Simulation summary

Si dangling bond (backed by two Ge and one Si) with added OH near the interface of HfO2/SiO2 on Si0.75Ge0.25(001) strained to Si, 0.6 Å into the Si0.75Ge0.25 from interface 4, the lower (001) face of Si0.75Ge0.25 against SiO2 | HSE06 hybrid DFT (remark: one site in one model; the site was built around H, so may be tight; a lower structure may be missing; not checked against measurements) | dissociation energy into the defect plus a free OH radical (positive if bound), charge 0 conserved: 4.20 eV | binding energy (positive if bound) relative to a free OH radical (Fermi level at the VBM of Si0.75Ge0.25): 4.20 eV | binding energy (positive if bound) relative to a free OH radical (Fermi level at mid-gap of Si0.75Ge0.25): 4.20 eV | binding energy (positive if bound) relative to a free OH radical (Fermi level at the CBM of Si0.75Ge0.25): 3.77 eV
C dangling bond (backed by three C, a C on a Si site of the top layer) with added OH near the interface of SiO2 on the polar faces of 4H-SiC (model 4), 1.1 Å into the 4H-SiC from interface 1, the Si face, (0001), of 4H-SiC against SiO2 | r2SCAN meta-GGA (remark: one site in one model; the site was built around H, so may be tight; a lower structure may be missing; not checked against measurements) | dissociation energy into the defect plus a free OH radical (positive if bound), charge 0 conserved: 3.76 eV | binding energy (positive if bound) relative to a free OH radical (Fermi level at the VBM of 4H-SiC): 2.71 eV | binding energy (positive if bound) relative to a free OH radical (Fermi level at mid-gap of 4H-SiC): 3.76 eV | binding energy (positive if bound) relative to a free OH radical (Fermi level at the CBM of 4H-SiC): 3.76 eV
As dangling bond (backed by one Al, one Ga and one In) with added OH near the interface of Al2O3 on As-terminated In0.5Ga0.5As(001), 0.8 Å into the In0.5Ga0.5As from interface 2, the lower As-terminated (001) face of In0.5Ga0.5As against Al2O3 | HISS (remark: one site in one model; the defect moves or rebonds away from this site; the site was built around H, so may be tight; a lower structure may be missing; the passivant doesn't stay bonded at the defect; not checked against measurements) | binding energy (positive if bound) relative to a free OH radical (Fermi level at mid-gap of In0.5Ga0.5As): 3.28 eV
SiO2/Si0.75Ge0.25(001) strained to Si, Si dangling bond (backed by two Si and one Ge, a model of the Pb1 centre) with added OH near the interface, 1.0 Å into the Si0.75Ge0.25 from interface 1 | HISS (remark: one site in one model; the site was built around H, so may be tight; a lower structure may be missing; not checked against measurements) | dissociation energy into the defect plus a free OH radical (positive if bound), charge 0 conserved: 4.27 eV | binding energy (positive if bound) relative to a free OH radical (Fermi level at the VBM of Si0.75Ge0.25): 4.27 eV | binding energy (positive if bound) relative to a free OH radical (Fermi level at mid-gap of Si0.75Ge0.25): 4.27 eV | binding energy (positive if bound) relative to a free OH radical (Fermi level at the CBM of Si0.75Ge0.25): 4.20 eV
a Ge dangling bond (backed by two Ge and one O) with added OH near the interface of Al2O3 on Ge(001), 0.8 Å into the Ge from interface 1, the upper (001) face of Ge against Al2O3 | r2SCAN meta-GGA (remark: one site in one model; the site was built around H, so may be tight; a lower structure may be missing; the passivant also bonds to other atoms; not checked against measurements) | dissociation energy into the defect plus a free OH radical (positive if bound), charge 0 conserved: 4.19 eV | binding energy (positive if bound) relative to a free OH radical (Fermi level at the VBM of Ge): 4.10 eV | binding energy (positive if bound) relative to a free OH radical (Fermi level at mid-gap of Ge): 3.96 eV | binding energy (positive if bound) relative to a free OH radical (Fermi level at the CBM of Ge): 3.83 eV
O dangling bond (backed by one Si) with added OH near the interface of SiO2 on Si(001), 4.0 Å into the amorphous SiO2 from interface 1 | HSE06 hybrid DFT (remark: one site in one model; the site was built around H, so may be tight; a lower structure may be missing; not checked against measurements) | binding energy (positive if bound) relative to a free OH radical (Fermi level at the VBM of Si): 1.35 eV | binding energy (positive if bound) relative to a free OH radical (Fermi level at mid-gap of Si): 0.78 eV | binding energy (positive if bound) relative to a free OH radical (Fermi level at the CBM of Si): 0.22 eV
Ga dangling bond (backed by three N) with added OH near the interface of SiO2 on the polar faces of GaN, 0.7 Å into the GaN from interface 1, the Ga face, (0001), of GaN against SiO2 | HSE06 hybrid DFT (remark: one site in one model; the site was built around H, so may be tight; a lower structure may be missing; the passivant also bonds to other atoms; not checked against measurements) | dissociation energy into the defect plus a free OH radical (positive if bound), charge 0 conserved: 4.51 eV | binding energy (positive if bound) relative to a free OH radical (Fermi level at the CBM of GaN): 4.51 eV
Si dangling bond (backed by two Si and one O) with added OH near the interface of La-doped HfO2/SiO2 on Si(001), 0.4 Å into the Si from interface 4, the lower (001) face of Si against SiO2 | HSE06 hybrid DFT (remark: one site in one model; the site was built around H, so may be tight; a lower structure may be missing; not checked against measurements) | dissociation energy into the defect plus a free OH radical (positive if bound), charge 0 conserved: 5.17 eV | binding energy (positive if bound) relative to a free OH radical (Fermi level at the VBM of Si): 4.91 eV | binding energy (positive if bound) relative to a free OH radical (Fermi level at mid-gap of Si): 5.17 eV | binding energy (positive if bound) relative to a free OH radical (Fermi level at the CBM of Si): 5.17 eV
Si dangling bond (backed by two Si and one O) with added OH near the interface of Al2O3 on Si(001), 0.6 Å into the Si from interface 2, the lower (001) face of Si against Al2O3 | HISS (remark: one site in one model; the site was built around H, so may be tight; a lower structure may be missing; the passivant also bonds to other atoms; not checked against measurements) | dissociation energy into the defect plus a free OH radical (positive if bound), charge 0 conserved: 5.19 eV | binding energy (positive if bound) relative to a free OH radical (Fermi level at the VBM of Si): 4.79 eV | binding energy (positive if bound) relative to a free OH radical (Fermi level at mid-gap of Si): 5.19 eV | binding energy (positive if bound) relative to a free OH radical (Fermi level at the CBM of Si): 4.56 eV
Si4O5N2 on a Si(001) substrate, Si dangling bond (backed by three Si, a centre of the Pb family) with added OH near the interface, 0.9 Å into the Si from interface 1 | HISS (remark: one site in one model; the site was built around H, so may be tight; a lower structure may be missing; not checked against measurements) | dissociation energy into the defect plus a free OH radical (positive if bound), charge 0 conserved: 3.84 eV | binding energy (positive if bound) relative to a free OH radical (Fermi level at the VBM of Si): 3.84 eV | binding energy (positive if bound) relative to a free OH radical (Fermi level at mid-gap of Si): 3.84 eV | binding energy (positive if bound) relative to a free OH radical (Fermi level at the CBM of Si): 3.84 eV